Calculated properties

When MgSiO3 (Pnma) is measured, the thermal conductivity is 5.1 W/(m K) (perovskite, polycrystal, 298 K, thermal diffusivity). We ran Boltzmann equation in the hybrid HSE06 on orthorhombic magnesium metasilicate perovskite (temperature: 300, grain: 1000) and found that its HSE06-BTE ⟨κl⟩ at 300 K is 16.02 W/m·K, its smallest eigenvalue of κ_lat (HSE06, phonon BTE, T = 300 K) is 15.20 W/m·K, its κL,max/κL,min at 300 K (HSE06, BTE) is 1.09, its mean frequency-normalised phonon linewidth at 300 K from HSE06 Boltzmann transport is 1.17 %, its relative weight of the Wigner coherence term in κ_lat at 300 K (BTE with the HSE06 hybrid functional) is 5.24 % and its direction-averaged κL for 1000 nm grains at 300 K from the HSE06 phonon BTE is 14.73 W/m·K. When MgHfO3 (magnesium hafnate) (space group R-3, No. 148) (temperature: 300) is calculated with Boltzmann equation in the hybrid HSE06, the HSE06-BTE ⟨κl⟩ at 300 K is 8.78 W/m·K, the smallest eigenvalue of κ_lat (HSE06, phonon BTE, T = 300 K) is 8.77 W/m·K, the κL,max/κL,min at 300 K (HSE06, BTE) is 1.00, the mode-averaged phonon linewidth normalized by frequency at 300 K with the HSE06 hybrid functional is 1.9 % and the relative weight of the Wigner coherence term in κ_lat at 300 K (BTE with the HSE06 hybrid functional) is 3.74 %. When Cu3ZnV4O14 (space group P1, No. 1) (temperature: 300) is calculated with Boltzmann equation in the hybrid HSE06 (remark: without scattering by spins), the HSE06-BTE ⟨κl⟩ at 300 K is 1.79 W/m·K, the smallest eigenvalue of κ_lat (HSE06, phonon BTE, T = 300 K) is 0.97 W/m·K and the κL,max/κL,min at 300 K (HSE06, BTE) is 2.37. We ran Boltzmann equation in the hybrid HSE06 on PaVO5 (space group Pma2, No. 28) (temperature: 300, grain: 50) and found that its HSE06-BTE ⟨κl⟩ at 300 K is 6.83 W/m·K, its smallest eigenvalue of κ_lat (HSE06, phonon BTE, T = 300 K) is 4.79 W/m·K, its κL,max/κL,min at 300 K (HSE06, BTE) is 1.94, its mean frequency-normalised phonon linewidth at 300 K from HSE06 Boltzmann transport is 2.54 %, its relative weight of the Wigner coherence term in κ_lat at 300 K (BTE with the HSE06 hybrid functional) is 5.90 % and its average lattice thermal conductivity at 300 K for a grain size of 50 nm (HSE06) is 4.4 W/m·K. When BaZn2O3 (space group Cmc21, No. 36) (temperature: 300) is calculated with Boltzmann equation in the hybrid HSE06, the HSE06-BTE ⟨κl⟩ at 300 K is 3.35 W/m·K, the smallest eigenvalue of κ_lat (HSE06, phonon BTE, T = 300 K) is 2.73 W/m·K, the κL,max/κL,min at 300 K (HSE06, BTE) is 1.42, the mean frequency-normalised phonon linewidth at 300 K from HSE06 Boltzmann transport is 2.56 % and the relative weight of the Wigner coherence term in κ_lat at 300 K (BTE with the HSE06 hybrid functional) is 6.74 %. When Cu2ZnSnSeS3 (space group Cm, No. 8) (temperature: 300) is calculated with Boltzmann equation in the hybrid HSE06, the HSE06-BTE ⟨κl⟩ at 300 K is 7.38 W/m·K, the smallest eigenvalue of κ_lat (HSE06, phonon BTE, T = 300 K) is 6.59 W/m·K, the κL,max/κL,min at 300 K (HSE06, BTE) is 1.31, the mean frequency-normalised phonon linewidth at 300 K from HSE06 Boltzmann transport is 2.63 % and the relative weight of the Wigner coherence term in κ_lat at 300 K (BTE with the HSE06 hybrid functional) is 1.60 %. We ran Boltzmann equation in the hybrid HSE06 on Cu2HgSiTe3S (space group Cm, No. 8) (temperature: 300) and found that its HSE06-BTE ⟨κl⟩ at 300 K is 0.95 W/m·K, its smallest eigenvalue of κ_lat (HSE06, phonon BTE, T = 300 K) is 0.78 W/m·K, its κL,max/κL,min at 300 K (HSE06, BTE) is 1.41, its mean frequency-normalised phonon linewidth at 300 K from HSE06 Boltzmann transport is 4.87 % and its relative weight of the Wigner coherence term in κ_lat at 300 K (BTE with the HSE06 hybrid functional) is 8.96 %. When LaCrTeO6 (space group P-31c, No. 163) (temperature: 300) is calculated with Boltzmann equation in the hybrid HSE06 (remark: without scattering by spins), the HSE06-BTE ⟨κl⟩ at 300 K is 8.33 W/m·K, the smallest eigenvalue of κ_lat (HSE06, phonon BTE, T = 300 K) is 6.55 W/m·K and the κL,max/κL,min at 300 K (HSE06, BTE) is 1.41.